First-principles data

harmonic transition-state theory on rev-vdW-DF2 gives *AlHF2 → *AlHF + *F on Al3Ta(110) (Al-terminated) (remark: this method missed its lab check on barriers) a lg(k_fwd/s⁻¹) at 200 °C of 5.8, a lg(k_fwd/s⁻¹) at 300 °C of 7.2, a lg(k_fwd/s⁻¹) at 400 °C of 8.1, a log10(k_rev/s⁻¹) at 300 °C, per site at unit coverages of 13.1 and a log10 of the reactive uptake coefficient per gas-surface collision at T = 300 °C of 0.0.
r²SCAN gives one hydrogen atom captured by a single vacancy in cubic Ir (iridium) [Fm-3m] (H coordinated by 3 Ir) a d_min(H-Ir) of 1.84 Å and a distance from H to the nearest ideal Ir lattice site (vacant) of 1.27 Å.
HSE06 predicts that Fe adsorbed on a freestanding phosphorene monolayer (remark: the same atoms are lower as another defect; a hybrid suits the metal reservoir poorly; not checked against measurements) has an E_f(q = 0), μ_Fe = μ(bcc Fe) of 1.59 eV.
r²SCAN + Landauer transport gives interstitial O at the asymmetric 35.4° grain boundary (1 -4 1)/(-11 -4 5) (Σ27) in fcc Cu (site ranked 1 of 91 from the most stable by a learned potential, 1.23 solute atoms per nm²) (remark: this method missed its lab check on pure metals' clean boundaries) an excess specific resistance relative to the clean boundary of 0.146 fΩ m², an areal resistance of 0.313 fΩ m², an average reflection probability R of 26.1 % and a Landauer G/A of 0.8353 ×10¹⁵ S/m².
r²SCAN+rVV10 predicts that the 180° domain wall on (21-30) in wurtzite AlP (an IDB* with a kink every 2½ cells, whose step moves those kinks, at -3% biaxial strain across the polar axis) (remark: this method missed its lab check) has an excess thickness due to the domain wall of 7 pm.
B2GP-PLYP-D3(BJ)//ωB97X-D3(BJ) predicts that gaseous Ru(CO)(CNMe) (name: carbonyl(methyl isocyanide)ruthenium) (remark: not checked against measurements; a ground state's spin is unsure) has a vertical IP of 7.00 eV, an AIE of 6.76 eV, a vertical electron affinity of 0.58 eV and an electron affinity E(optimized neutral) − E(optimized anion) of 1.15 eV.
B3LYP-D4/C-PCM gives the first transition state in the aqueous cleavage of the Si-N bond of Si(OSiH3)2(OH)-NHSiH3 (a cluster model of silicon oxynitride) by H3PO4 (3 further explicit waters, etchant at 1 mol/L, associative path; at this point: Si-O forms) a Si-N bond distance (bond to the leaving group) of 1.855 Å, a magnitude of the imaginary vibrational frequency of 66 1/cm, an internuclear distance of the nascent Si–O bond of 2.449 Å and an angle between the incoming and leaving groups at the reaction center of 177 degrees.
HISS + transition-state theory with r²SCAN prefactors predicts that an O vacancy in amorphous In-Ga oxide (In:Ga = 1:5) (180-atom sample no. 2) (remark: a learned potential made the glass; not checked against measurements) has an activation energy for defect diffusion (charge +2, 100–400 °C) of 1.56 eV and a log₁₀(D₀ / cm² s⁻¹) for charge state +2, 100–400 °C of -2.1.
ωB97X-D3(BJ) predicts that gaseous CoCl2(py)⁺ (quintet, cation of: dichloro(pyridine)cobalt) has a charge on the Co atom from Hirshfeld population analysis (HPA) of 0.52 e, a per-atom Cl Hirshfeld charge of -0.01 e, a Hirshfeld charge on the pyridine ligand of 0.51 e, a Co Hirshfeld spin population of 2.94, a Hirshfeld atomic spin population of each Cl of 0.45 and a Hirshfeld spin population on the pyridine ligand of 0.16.
r²SCAN+rVV10//rev-vdW-DF2 gives SiHI3* → SiHI2* + I* on the Si-terminated C54-TiSi2(111) surface (remark: the same calculation in rev-vdW-DF2 missed its lab check) a forward activation barrier from the adsorbed reactant of 0.33 eV and a TS energy vs. gas-phase reactant of -0.32 eV.
r²SCAN-D4/SMD//B3LYP-D4 gives the aqueous reaction H4O6Si4 (SMILES O1[SiH]2O[SiH]3O[SiH]1O[SiH](O2)O3) + H3PO4 → H7O10PSi4 (SMILES O=P(O)(O)O[SiH]1O[SiH]2O[SiH](O)O[SiH](O2)O1) (1 molar in pure water, molecules treated as undissociated, explicit solvent omitted) (remark: checked against only a few measurements) a G(products) − G(reactants) at 25 °C of -59.9 kJ/mol.
PBE0-D3(BJ) predicts that the gas-phase reaction SiH3(NH2) → SiH2(NH2) + H has a d(Si-H) to the leaving ligand in the reactant of 1.493 Å, a cumulative Wiberg-Mayer bond order of the leaving ligand to the remaining fragment of 0.89, a relaxed force constant (1/compliance constant) of the scissile bond of 270 N/m, a net charge on the dissociating ligand in the undissociated reactant from Bader analysis of -0.69 e and a vertical bond dissociation energy, electronic energy only of 377 kJ/mol.
HSE06 predicts that La on Ge's site in cristobalite-like GeSe2 [I-42d] (remark: a charge may not be stable; not checked against measurements) has a FWHM at 300 K of the luminescence from electron capture by a centre of charge 0 of 0.50 eV.
rev-vdW-DF2 gives HI on the Si-terminated (110) surface of Mo5Si3 (remark: some starts fell apart, so it may be short-lived) a shortest I–Mo bond length between adsorbate and surface of 2.81 Å and an internal I-H bond length of the adsorbate of 1.70 Å.
harmonic transition-state theory on r²SCAN+rVV10//rev-vdW-DF2 gives the reaction Pt(cyclo[CH2CH2CHCHCH2CHCHCH])(CH3)2* → Pt(CH3)2* + cyclo[CH2CH2CHCHCH2CHCHCH]* on Si-terminated PtSi(011) (axes b < a < c) (remark: the same calculation in rev-vdW-DF2 missed its lab check on barriers; the saddle is mainly another motion than the bond's breaking) a lg(k_fwd/s⁻¹) at 200 °C of 1.7, a lg(k_fwd/s⁻¹) at 300 °C of 3.7 and a lg(k_fwd/s⁻¹) at 400 °C of 5.2.
transition-state theory on RPBE//r²SCAN+rVV10 predicts that the reaction Ge (second layer) + Si (top layer) → Ge (top layer) + Si (second layer) (direct exchange between the top two layers; the two bonded atoms swap places directly, with no adatom or vacancy to help) on Si(001)-2x1:H (in-plane supercell area 2.36 nm²) (remark: not checked against measurements; a bare dimer is flat rather than buckled in some state; a higher saddle may lie on the way) has a log₁₀ of the first-order rate constant for barrier crossing at 400 °C, in s⁻¹ of -10.9, a log₁₀ of the first-order rate constant for barrier crossing at 600 °C, in s⁻¹ of -5.0, a log₁₀ of the first-order rate constant for barrier crossing at 800 °C, in s⁻¹ of -1.4 and a log₁₀ of the first-order rate constant for barrier crossing at 1000 °C, in s⁻¹ of 1.2.
RPBE//rev-vdW-DF2 gives NH3/Mo(111) (remark: the same calculation in rev-vdW-DF2 missed its lab check) a surface binding energy of the adsorbate, E_b (negative if bound) of -0.68 eV.
rev-vdW-DF2 gives triclinic MoOBr4 [P-1] (remark: has imaginary modes) a d_min(Br-Mo) of 2.448 Å, a d_min(Br-O) of 3.204 Å and a d_min(Mo-O) of 1.668 Å.
r²SCAN predicts that O_i defect in amorphous In-Ga-Zn oxide, cation ratio In:Ga:Zn = 4:1:1 (site whose q = 0 optimized structure is a peroxide, cation distances 2.12 and 2.29 Å (both In) for one O, 2.07 Å (Ga), 2.17 Å (In) and 2.49 Å (In) for the other) (remark: a learned potential made the glass; not checked against measurements, and a related check on crystals missed; one site in one model; includes a lasting rearrangement of the glass) has a transition level (0/2-) above E_v of 0.60 eV.
r²SCAN with semicore states predicts that an O atom (bonded to 1 In and 2 Ga at 1.85 to 2.13 Å) in amorphous InGaZnO_x (In/Ga/Zn molar ratio 1/3/2) (quenched, defect-free, sample ID 3) (remark: such values missed their lab check; a learned potential made the glass) has a C_Q (e²qQ/h) of ¹⁷O of 4.92 MHz.
r²SCAN predicts that Y-doped tetragonal (P42/nmc) Hf0.5Zr0.5O2 with Y on 12.5% of cation sites and compensating vacancies on 3.12% of O sites (polar-phase (001) in-plane lattice, ε_∥ = +2%, this phase in its lowest-energy epitaxial orientation, single quasirandom Hf14Zr14Y4O62 supercell) (remark: the same calculation in r2SCAN+rVV10 missed its lab check; the tetragonal cell is distorted, and is tetragonal only on average) has a mean static relative permittivity at constant strain of 31.0, an out-of-plane static permittivity at fixed strain, fourfold axis in plane of 33.9, a lowest principal clamped static permittivity ε^S of 23.6, an ε_2^S (static, ε_1^S ≤ ε_2^S ≤ ε_3^S, principal values) of 33.2 and a largest eigenvalue of the static dielectric tensor at fixed strain of 36.2.
PBEsol predicts that the band of the umbrella of SnH3 bonded to Si (one mode per cell) at the reacting site after the step SnH4(g) → SnH3* + H* (at the two atoms of one dimer (bare Si and bare Si)) on clean Si(001)-2×1 (2.4 nm² cell) (remark: not checked against measurements; the product may have lower forms; rough, from few k-points) has an IR intensity per cell summed over both in-plane directions of 240 km/mol.
r²SCAN+rVV10 predicts that the reaction B-O + NH3 → B-NH2 + H-O of one molecule with one B-O bond in borophosphosilicate glass (Si28B6P4O75, B:P:Si = 3:2:14) (single representative site, bond length 1.37 Å, bond angle 138° at the leaving O, nearest neighbors 3 O for the attacked B and 1 B and 1 Si for the leaving O) (remark: this method missed its lab check on reaction energies; the glass is a bond-switching model) has an energy of reaction from the separated gas molecule and glass, negative when energetically favored of 0.20 eV.
harmonic transition-state theory on optB88-vdW//rev-vdW-DF2 gives TiCl2(a) + H(a) → TiCl(a) + HCl(a) on Al3Ti(110) (Al-terminated) (remark: the same calculation in rev-vdW-DF2 missed its lab check on barriers) a log10 of the forward rate constant in s⁻¹ at 200 °C, per site at unit coverages of -7.4, a log10 of the forward rate constant in s⁻¹ at 300 °C, per site at unit coverages of -3.6, a log10 of the forward rate constant in s⁻¹ at 400 °C, per site at unit coverages of -0.9 and a log10(k_rev/s⁻¹) at 300 °C, per site at unit coverages of 12.0.